Computed values

| compound | system | method | remark | result |
|---|---|---|---|---|
| a 6-atom Cu cluster on graphene | unreacted with the surface | PBEsol | the same calculation in r2SCAN+rVV10 missed its lab check; the flat form may be barely stable, or a saddle; the flat form isn't level | energy of the heaped or upright form less the flat-lying form -0.33 eV |
| TiCl2 + Cl⁺ + 2e⁻ channel in the electron ionization of gas-phase TiCl3 | - | B2GP-PLYP-D3(BJ)//ωB97X-D3(BJ) | not checked against measurements | 0 K thermochemical limit for the reaction 17.35 eV |
| SiMe3(NHSiMe3) adsorbed on hydroxylated monoclinic HfO2(-111), with 2.3 terminal OH and 2.3 bridging OH per nm² | adsorbed without dissociation, 0.76/nm² | rev-vdW-DF2//r²SCAN+rVV10 | not checked against measurements | electronic adsorption energy ΔE_ads, exothermic negative -1.00 eV |
| amorphous InGaZnO4 | O atom (bonded to 1 In, 1 Ga and 1 Zn; 3.74 Å from the defect) at an O vacancy (charge +2; the missing O was bonded to 1 In and 3 Zn; nearest metals Zn at 2.2 Å, In at 2.2 Å, Zn at 2.4 Å, Zn at 2.5 Å and Zn at 3.3 Å) | LAK on r²SCAN geometries | such values missed their lab check; a learned potential made the glass | C_Q(¹⁷O) 4.17 MHz |